Simulation summary

Compound	System	Method	Remark	Result
aqueous cleavage of the Si-N bond of SiCl(OH)2-NHSiH3 (a cluster model of nitride with leftover Cl) by F⁻ with NH4⁺	associative route in 1 M pre-associated etchant with 3 extra explicit solvent waters	ωB97M-V/C-PCM//B3LYP-D4	this method missed its lab check	Gibbs free energy of the third intermediate (adduct) relative to the separated reactants at 25 °C 10.5 kJ mol⁻¹; ΔG_TS4 relative to the sum of the isolated reactants (Si-N scission, T = 25 °C) 20.6 kJ mol⁻¹; Gibbs free energy of the product complex relative to the separated reactants at 25 °C -14.3 kJ mol⁻¹
reaction SiF3-OHf(OH)3 + HF2⁻ (aqueous Si–O cleavage, Hf silicate cluster model)	3 added explicit waters, c(etchant) = 1 mol/L, along the associative path	ωB97M-V/SMD//B3LYP-D4	this method missed its lab check; includes the metal's uptake of water; the metal may hold too few waters; forms with a further bridge, which can be much lower, were left out	Gibbs free energy of the third intermediate (adduct) relative to the separated reactants at 25 °C -99.4 kJ mol⁻¹; ΔG_TS4 relative to the sum of the isolated reactants (Si-O scission, T = 25 °C) -43.6 kJ mol⁻¹; Gibbs free energy of the product complex relative to the separated reactants at 25 °C -88.9 kJ mol⁻¹
Si–N bond cleavage in Si(CH3)(NH2)2-NHSiH3 (SiCN cluster model) by HF2⁻ and NH4⁺ in aqueous solution	associative route in 1 M pre-associated etchant with 3 extra explicit solvent waters	PBE0-D3(BJ)/SMD//B3LYP-D4	this method missed its lab check	Gibbs free energy of the third intermediate (adduct) relative to the separated reactants at 25 °C -26.9 kJ mol⁻¹; Gibbs free energy of the fourth transition state (H transfer) relative to the separated reactants at 25 °C -8.7 kJ mol⁻¹; Gibbs free energy change from the separated reactants to the fourth intermediate (an adduct) at 25 °C -6.9 kJ mol⁻¹; Gibbs free energy of TS5 (H transfer) relative to the separated reactants at 25 °C 5.0 kJ mol⁻¹; Gibbs free energy at 25 °C of adduct intermediate Int5 referenced to the infinitely separated reactants 4.5 kJ mol⁻¹; Gibbs energy ΔG of transition state 6 (silicon–nitrogen bond cleavage) at 25 °C referenced to the reactants at infinite separation 8.2 kJ mol⁻¹
Si–N bond cleavage by aqueous HF2⁻ in the silicon nitride cluster model Si(NH2)2(OH)-NHSiH3	2 added explicit waters, c(etchant) = 1 mol/L, along the associative path	LC-ωPBE-D3(BJ)/SMD//B3LYP-D4	this method missed its lab check	Gibbs free energy of the third intermediate (adduct) relative to the separated reactants at 25 °C 35.8 kJ mol⁻¹; G(TS4) − G(separated reactants) for Si–N cleavage with H transfer at 25 °C 50.8 kJ mol⁻¹; Gibbs free energy of the product complex relative to the separated reactants at 25 °C -38.8 kJ mol⁻¹
Al-P bond oxidation in an aqueous medium with H2O2 as the oxidizing agent (AlP represented by an AlCl2(H2O)-PH2 cluster)	reactants plus 3 explicit H2O, etchant conc. 1 M, multistep oxidative route	r²SCAN-D4/SMD//B3LYP-D4	this method missed its lab check; includes the metal's uptake of water; the metal may hold too few waters	Gibbs free energy of the third intermediate (bond intact, new non-water ligand on the metal) relative to the separated reactants at 25 °C -61.2 kJ mol⁻¹; Gibbs energy of the fourth transition state relative to the separated reactants (P-O forms, Al-P breaks, O-O breaks and 2 H transfers, 25 °C) -33.7 kJ/mol; Gibbs free energy of the product complex relative to the separated reactants at 25 °C -447.7 kJ mol⁻¹
aqueous Si-N bond-breaking etch reaction between two HF molecules and the Si(NH2)(OH)2-NH2 cluster model of SiN_x	associative route in 1 M pre-associated etchant with 3 extra explicit solvent waters	LC-ωPBE-D3(BJ)/SMD//B3LYP-D4	this method missed its lab check	Gibbs free energy of the third intermediate (adduct) relative to the separated reactants at 25 °C -112.7 kJ mol⁻¹; ΔG_TS4 relative to the sum of the isolated reactants (Si-N scission, T = 25 °C) -66.4 kJ mol⁻¹; Gibbs free energy of the product complex relative to the separated reactants at 25 °C -122.9 kJ mol⁻¹
the aqueous cleavage of the Ge-N bond of Ge(OH)3-NHGeH3 (a cluster model of germanium oxynitride) by H2O2 (keeping its O-O bond)	3 further explicit waters, etchant at 1 mol/L, associative path	r²SCAN-D4/SMD//B3LYP-D4	this method missed its lab check	Gibbs free energy of the third intermediate (adduct) relative to the separated reactants at 25 °C -18.0 kJ mol⁻¹; ΔG_TS4 relative to the sum of the isolated reactants (Ge-N scission, T = 25 °C) 22.4 kJ mol⁻¹; Gibbs free energy of the product complex relative to the separated reactants at 25 °C -17.8 kJ mol⁻¹
aqueous acid attack by H3O⁺ on cluster-modeled GeO2 (Ge(OH)3-OGe(OH)3) with hydrolytic Ge-O bond rupture	6 added explicit waters, c(etchant) = 1 mol/L, along the associative path	r²SCAN-D4/SMD//B3LYP-D4	this method missed its lab check; probably too high, as the hydronium must stay beside the bond	Gibbs free energy of the third intermediate (adduct) relative to the separated reactants at 25 °C 28.9 kJ mol⁻¹; ΔG_TS4 relative to the sum of the isolated reactants (Ge-O scission, T = 25 °C) 33.6 kJ mol⁻¹; Gibbs free energy of the product complex relative to the separated reactants at 25 °C 8.6 kJ mol⁻¹
rupture of the Ti–O linkage of Ti(OH)3–OSi(OH)3 (a molecular model of titanium silicate) on reaction with H3PO4 in water	3 added explicit waters, c(etchant) = 1 mol/L, via initial addition of the new group to the metal	PBE0-D3(BJ)/SMD//B3LYP-D4	this method missed its lab check; includes the metal's uptake of water; the metal may hold too few waters; forms with a further bridge, which can be much lower, were left out	Gibbs free energy of the third intermediate (bond intact, new non-water ligand on the metal) relative to the separated reactants at 25 °C -5.8 kJ mol⁻¹; ΔG_TS4 relative to the sum of the isolated reactants (Ti-O scission, T = 25 °C) 7.6 kJ mol⁻¹; Gibbs free energy of the product complex relative to the separated reactants at 25 °C -14.1 kJ mol⁻¹
the aqueous cleavage of the Si-O bond of Si(OSiH3)F2-OSiH3 (a cluster model of SiO2) by OH⁻	6 further explicit waters, etchant at 1 mol/L, associative path	ωB97M-V/SMD//B3LYP-D4	this method missed its lab check	Gibbs free energy of the third intermediate (adduct) relative to the separated reactants at 25 °C 8.9 kJ mol⁻¹; Gibbs free energy of the fourth transition state (H transfer) relative to the separated reactants at 25 °C 11.3 kJ mol⁻¹; Gibbs free energy change from the separated reactants to the fourth intermediate (an adduct) at 25 °C 0.6 kJ mol⁻¹; Gibbs free energy at 25 °C of adduct intermediate Int5 referenced to the infinitely separated reactants 0.4 kJ mol⁻¹; Gibbs free energy of the product complex relative to the separated reactants at 25 °C -42.6 kJ mol⁻¹
cleavage of the Si–N bond of the silicon nitride cluster model SiF3-NHSiH3 by HF in aqueous solution	4 added explicit waters, c(etchant) = 1 mol/L, along the associative path	DLPNO-CCSD(T)/CBS//B3LYP-D4 plus ωB97M-V/SMD solvation	this method missed its lab check	Gibbs free energy of the third intermediate (adduct) relative to the separated reactants at 25 °C -48.6 kJ mol⁻¹; G(TS4) − G(separated reactants) for Si–N cleavage with H transfer at 25 °C -1.7 kJ mol⁻¹; Gibbs free energy of the product complex relative to the separated reactants at 25 °C -56.8 kJ mol⁻¹